{"formula": "ScHf₄N₄(001) surface", "sg": "No. 87", "case": "thickness t = 4.5 Å", "xc": "r2SCAN", "mean distance to the nearest neighbour [Å]": 2.179, "distance between the film's outermost nuclei [Å]": 2.393, "shortest distance between two atoms [Å]": 2.162}
{"formula": "YPtAs", "sg": "P63/mmc", "case": "neutral As-on-Pt antisite, 36-atom cell", "xc": "PBEsol", "density of states within about 0.4 eV of the Fermi level [states/eV per atom]": 0.341}
{"formula": "MgHgSe₂(110) surface", "sg": "No. 122", "case": "thickness t = 6.4 Å", "xc": "SevenNet-0 (machine-learned potential)", "surface energy [J/m²]": 0.3}
{"formula": "Ag2SiAs2", "sg": "I-42d", "case": "(110) surface, 14.4 Å film", "xc": "r2SCAN", "electron affinity [eV]": 4.0}